1. wurtzite CoO(0001) with 5.7 bridging OH per nm² (a model of cobalt's native oxide), carrying the product of MoO2Cl2 → MoO2Cl* + Cl*, reaction MoO2Cl* + H2 → MoHOCl(OH)*, 1.40 nm² cell: r2SCAN+rVV10 (remark: not checked against measurements; other bonds change too) barrier height measured from the adsorbed state 1.53 eV, saddle-point energy relative to the isolated reactants 1.39 eV, energy change of reaction from isolated reactants to adsorbed products 0.16 eV
2. Cu2O(100) terminated by 5.6 bridging OH per nm² (native Cu oxide model) with the chemisorbed product of MoOCl4 at O-H*, namely O-MoOCl3*, after HCl is eliminated, reaction MoOCl3* + H2 → MoHOCl2* + HCl, 1.43 nm² supercell: HSE06-D3(BJ)//r2SCAN+rVV10 (remark: not checked against measurements; its electronic state is in doubt; the precursor's own reaction is doubtful) barrier height measured from the adsorbed state 0.98 eV, saddle-point energy relative to the isolated reactants 0.85 eV, energy change of reaction from isolated reactants to adsorbed products 0.78 eV, reaction energy from the separated reactants to the separated products 1.19 eV, desorption energy of the gaseous by-product 0.41 eV
3. Si0.5Ge0.5(100)-(2×1), with one H on each dimer atom, reaction Ge-H* + MoF6 → Ge-F* + MoHF5, 1.22 nm² cell: rev-vdW-DF2//r2SCAN+rVV10 (remark: r2SCAN+rVV10 missed its lab check on barriers; a higher saddle may lie on the way; an electron probably moves on adsorption; one random arrangement of the alloy; the path was followed in a higher electronic state) barrier height measured from the adsorbed state 1.00 eV
4. amorphous HfO2 surface bearing 6.7 OH groups per nm², reaction C8H11O2Si* + H2O → C8H12O3Si + H* at a full inhibitor layer of trimethoxy(phenyl)silane (bound by SiPh(OMe)3 + H* → SiC8H11O2* + CH4O; 2.5 per nm²), 1.19 nm² supercell: optB88-vdW//r2SCAN+rVV10 (remark: r2SCAN+rVV10 missed its lab check on layers' densities and losses; a higher saddle may lie on the way; one patch of a glass that a learned potential made) barrier height measured from the adsorbed state 1.49 eV, saddle-point energy relative to the isolated reactants 0.84 eV
5. bare (100) face of copper, reaction MoCl5 → MoCl5* (between the inhibitors) at a full inhibitor layer of butanethiol (bound by BuSH → C4H9S* + ½ H2; 5.9 per nm²), less one molecule per cell,, 1.01 nm² supercell: r2SCAN+rVV10 (remark: not checked against measurements; the adsorbed precursor is ionized, so this holds only at about one per cell; the inhibitors move aside, over an unknown barrier; the reference layer relaxed to a lower form; the top may be a constrained point on the way into the layer) barrier height measured from the adsorbed state 0.47 eV
6. bare TiN(100) surface, reaction C6H18NSi2* → CH3* + C5H15NSi2* at a full inhibitor layer of hexamethyldisilazane (bound by SiMe3(NHSiMe3) → Si2C6H18N* + ½ H2; 1.7 per nm²), 1.78 nm² supercell: rev-vdW-DF2//r2SCAN+rVV10 (remark: r2SCAN+rVV10 missed its lab check on layers' densities and losses; an unconfirmed saddle; the saddle may be that of another motion) kinetic barrier 1.56 eV
7. amorphous Ta2O5 with 4.7 OH per nm², carrying the product of Ru(PhEt)(Et-chd) → RuC8H12* + C8H10* (and then C8H10 leaves to the gas), reaction Ru(Et-chd)* + H2 → RuH(Et-chd·H)*, 1.27 nm² supercell: HSE06-D3(BJ)//r2SCAN+rVV10 (remark: not checked against measurements; a barrierless path may exist; a lower path may exist; includes a rearrangement of the surface; one patch of a glass that a learned potential made; the precursor's own reaction is doubtful; the slab has a lower form) barrier height measured from the adsorbed state 0.85 eV
8. bare (0001) face of ruthenium, reaction Ir(MeCp)(chd) → C12H14Ir* + H* (by C-H scission; Ir(MeCp)(chd) = (1,3-cyclohexadiene)(methylcyclopentadienyl)iridium), 1.01 nm² supercell: RPBE//r2SCAN+rVV10 (remark: r2SCAN+rVV10 missed its lab check on barriers; a higher saddle may lie on the way; crowded by its periodic images; the adsorbed molecule has a nearly broken bond) barrier height measured from the adsorbed state 0.50 eV